## bare Si(001) slab with the (2×1) reconstruction, band of the Si-H stretch of SiH bonded to Ge and two Si (one mode per cell) at the reacting site after the step Si2H6(g) → Si2H5* + H* (at the two atoms of one dimer (bare Si and bare Ge)), supercell cross-section 2.4 nm²
rev-vdW-DF2 results
remark: the product may have lower forms
ω<sub>harm</sub>: 2076 cm⁻¹

## hydroxylated m-HfO<sub>2</sub>(-111) with 2.3 terminal and 2.3 bridging OH groups per nm², band of the bend of OH bonded to two Hf and Mo (the lower in wavenumber of 2 such; one mode per cell) at the reacting site after the step Mo(CO)6 → Mo(CO)5* + CO, supercell cross-section 1.3 nm²
PBEsol results
remark: such values missed their lab check in r2SCAN+rVV10; the product may have lower forms
ω<sub>harm</sub>: 1175 cm⁻¹

## hydroxylated α-Al<sub>2</sub>O<sub>3</sub>(0001) surface with 15.3 bridging OH groups per nm², band of the O-H stretch of hydrogen-bonded OH bonded to two Al (mixed with the O-H stretch of weakly hydrogen-bonded OH bonded to two Al; the highest in wavenumber of 3 such; one mode per cell) at the reacting site after the step O-H* + SiMe3Cl → O-SiMe3* + HCl, supercell cross-section 1.4 nm²
r2SCAN+rVV10 results
remark: such values missed their lab check in r2SCAN+rVV10; the product may have lower forms
ω<sub>harm</sub>: 3842 cm⁻¹
harmonic wavenumber ν̃ of the deuterated analogue (D instead of H): 2796 cm⁻¹

## beta-Si<sub>3</sub>N<sub>4</sub>, (B<sub>Si</sub>–C<sub>N</sub>) defect complex, charge +2, C1 symmetry, local vibrational mode: the highest of 3, mainly a stretch of N-C
r2SCAN results
harmonic vibrational wavenumber: 1303 cm⁻¹
harmonic LVM frequency (defect carbon as ¹³C instead of ¹²C): 1275 cm⁻¹
harmonic LVM frequency for ¹⁵N instead of ¹⁴N at one nitrogen located 1.34 Å from the defect carbon: 1285 cm⁻¹

## (101)-oriented alpha-cristobalite SiO<sub>2</sub> with 4.9 Q3 Si-OH surface sites per nm², band of the O-H stretch of weakly hydrogen-bonded OH bonded to Si (the lower in wavenumber of 2 such; one mode per cell) at the reacting site after the step O-H* + HfCl4 → O-HfCl3* + HCl, supercell cross-section 1.6 nm²
rev-vdW-DF2 results
remark: such values missed their lab check in r2SCAN+rVV10; the product may have lower forms
ω<sub>harm</sub>: 3487 cm⁻¹

## Si2N2O (Cmc21), P on Si's site next to interstitial H, charge -2, C1 symmetry, local vibrational mode: the 2nd highest of 2, a bend or wag of H across its bond to N
RPBE at r2SCAN's lattice results
remark: may depend on the cell's size and k-points
harmonic vibrational wavenumber: 1349 cm⁻¹

## gaseous PdF3⁺, singlet, cation of: palladium trifluoride
ωB97X-D3(BJ) results
remark: a ground state's spin is unsure
harmonic normal-mode frequency no. 1 of 6 counted from the lowest: 131 cm⁻¹
harmonic normal-mode frequency no. 2 of 6 counted from the lowest: 153 cm⁻¹
harmonic normal-mode frequency no. 3 of 6 counted from the lowest: 157 cm⁻¹
harmonic normal-mode frequency no. 4 of 6 counted from the lowest: 722 cm⁻¹
harmonic normal-mode frequency no. 5 of 6 counted from the lowest: 728 cm⁻¹
harmonic normal-mode frequency no. 6 of 6 counted from the lowest: 729 cm⁻¹

## 4H-SiC (P63mc), B on Si's site next to interstitial C, 4H polytype, charge +1, Cs symmetry, local vibrational mode: the 3rd highest of 5
r2SCAN results
harmonic vibrational wavenumber: 1064 cm⁻¹
mode wavenumber in the harmonic approximation (defect B as B-10 rather than B-11): 1091 cm⁻¹

## baddeleyite (ZrO<sub>2</sub>), (Ti<sub>Zr</sub>–O<sub>i</sub>) defect complex, charge +2, C1 symmetry, local vibrational mode: the only one
RPBE at r2SCAN's lattice results
remark: its lab check passed, but had no case like this
harmonic vibrational wavenumber: 812 cm⁻¹

## gaseous POI2, name: diiodooxophosphorus
ωB97X-D3(BJ) results
harmonic normal-mode frequency no. 1 of 6 counted from the lowest: 83 cm⁻¹
harmonic normal-mode frequency no. 2 of 6 counted from the lowest: 205 cm⁻¹
harmonic normal-mode frequency no. 3 of 6 counted from the lowest: 234 cm⁻¹
harmonic normal-mode frequency no. 4 of 6 counted from the lowest: 330 cm⁻¹
harmonic normal-mode frequency no. 5 of 6 counted from the lowest: 424 cm⁻¹
harmonic normal-mode frequency no. 6 of 6 counted from the lowest: 1261 cm⁻¹

## wurtzite AlN (P63mc), Si on Al's site next to a vacancy of Al, charge -1, C1 symmetry, local vibrational mode: the only one, mainly a stretch of N-Si
r2SCAN results
harmonic vibrational wavenumber: 977 cm⁻¹
harmonic frequency with the defect's ²⁸Si replaced by ³⁰Si: 970 cm⁻¹
harmonic LVM frequency for ¹⁵N instead of ¹⁴N at one nitrogen located 1.68 Å from the defect silicon: 955 cm⁻¹

## indium gallium zinc oxide InGaZnO<sub>4</sub> (P2/m), (Zn<sub>Ga</sub>–H<sub>i</sub>) defect complex, Ga and Zn ordered in rows, charge 0, Cs symmetry, local vibrational mode: the 2nd highest of 3, a bend or wag of H across its bond to O
PBEsol at r2SCAN's lattice results
harmonic vibrational wavenumber: 911 cm⁻¹

## wurtzite ZnO (P63mc), F on O's site next to N on O's site, charge 0, Cs symmetry, local vibrational mode: the 2nd highest of 4
HSE06 at r2SCAN's lattice results
remark: its lab check passed, but had no case like this
harmonic vibrational frequency (72-site supercell, single k-point): 664 cm⁻¹

## H-passivated Ge(100)-2×1 surface made up of H–Ge–Ge–H dimers, band of the Ge-H stretch of GeH bonded to three Ge (5 modes per cell) at the reacting site before the step Ge-H* + Hf(NEtMe)4 → Ge-Hf(NEtMe)3* + HNEtMe, supercell cross-section 1.3 nm²
rev-vdW-DF2 results
intensity-weighted ⟨ν̃_harm⟩: 1966 cm⁻¹

## Pt(111), with a quarter layer of O in fcc hollows (2×2), band of the antisymmetric Pt-O stretch of O bonded to three Pt (8 modes per cell), supercell cross-section 1.1 nm²
r2SCAN+rVV10 results
remark: such values missed their lab check in r2SCAN+rVV10
intensity-weighted ⟨ν̃_harm⟩: 431 cm⁻¹

## gaseous COS, name: carbonyl sulfide
ωB97X-D3(BJ) results
harmonic normal-mode frequency no. 1 of 4 counted from the lowest: 544 cm⁻¹
harmonic normal-mode frequency no. 2 of 4 counted from the lowest: 545 cm⁻¹
harmonic normal-mode frequency no. 3 of 4 counted from the lowest: 899 cm⁻¹
harmonic normal-mode frequency no. 4 of 4 counted from the lowest: 2155 cm⁻¹